When NbMoSi3C5 (Cm) is calculated with vdW-DF-cx (remark: doubtful: it includes the strain energy of another functional's geometry), the mixing enthalpy with respect to Imm2 Nb2Si3C5 and Imm2 Mo2Si3C5 is 5.992 meV atom⁻¹.